{"compound": "Mn3Cu13", "space_group": "Im-3m", "method": "r²SCAN", "maximum on-site magnetic moment [μB]": 3.94, "magnetic polarization J [T]": 0.00, "abs((N_↑ − N_↓)/(N_↑ + N_↓)) at EF [%]": 0.00, "magnetic energy difference ΔE = E_other − EFM (lowest-energy other order) [meV per magnetic atom]": -42}
{"compound": "wurtzite-derived ZnSiN2", "method": "r²SCAN", "calculated Kane energy parameter of the lowest vertical band-to-band transition [eV]": 2.26}
{"compound": "Ag6Cu6La", "space_group": "Immm", "method": "r2SCAN, for the best-conducting or the mean polarisation", "Epl of the lowest plasmon mode (best-conducting or average polarization) [eV]": 8.23}
{"compound": "WZnSrBaO6", "space_group": "I-4", "method": "r²SCAN", "magnetic moment [μB/atom]": 0.0}
{"compound": "Zr2BS MAX phase", "method": "phonons alone in r2SCAN, at 300 K", "electron MFP at 300 K from r²SCAN [nm]": 5.9}
{"compound": "α-SmB3O6", "method": "HSE06", "remark": "4f levels left out", "calculated minimum direct band gap [eV]": 7.48}
{"compound": "TiCu3Te4", "space_group": "P-43m", "method": "r2SCAN+rVV10", "crystal density [g/cc]": 6.18, "E_hull (compound itself excluded from the hull) [meV atom⁻¹]": 10, "E_coh per atom [eV atom⁻¹]": 3.79, "density of states at the Fermi level [per eV per atom]": 0.86}
{"compound": "chalcopyrite BeGeAs2", "method": "r2SCAN+rVV10", "r2SCAN-BTE phonon thermal conductivity at 300 K, maximised over all directions [W/mK]": 47.68}
{"compound": "TaSbO4", "space_group": "Pnna", "method": "HSE06", "calculated electronic band gap [eV]": 4.2, "lab value": "TaSbO4 (phase not stated): band gap = 3.7 eV (powder)"}
{"compound": "Sn7Pd2Sr3", "space_group": "Cmmm", "method": "r²SCAN", "crystal density [g/cc]": 6.68, "E_hull (compound itself excluded from the hull) [meV atom⁻¹]": 34, "E_coh per atom [eV atom⁻¹]": 3.64, "density of states at the Fermi level [per eV per atom]": 0.45}
{"compound": "Ho2O2Se", "space_group": "P-3m1", "method": "HSE06", "remark": "4f levels left out", "calculated electronic band gap [eV]": 3.1}
{"compound": "ZnSc4", "space_group": "C2/m", "method": "r²SCAN", "crystal density [g/cc]": 3.61, "E_hull (compound itself excluded from the hull) [meV atom⁻¹]": 51, "E_coh per atom [eV atom⁻¹]": 3.64, "density of states at the Fermi level [per eV per atom]": 0.79}
{"compound": "defect chalcopyrite Ga2CoS4", "method": "HSE06", "calculated minimum direct band gap [eV]": 3.25}
{"compound": "V2TaC", "space_group": "P-3m1", "method": "r²SCAN", "magnetic moment [μB/atom]": 0.0}
{"compound": "Mg2BaGe2", "space_group": "I4/mmm", "method": "r²SCAN", "rms group velocity of electrons at the Fermi energy [10⁵ m/s]": 4.63}
{"compound": "Al2InN3", "space_group": "Cmc2_1", "method": "HSEsol", "remark": "without LO-TO splitting", "highest phonon wavenumber at q = 0 (without LO–TO splitting) [cm-1]": 737}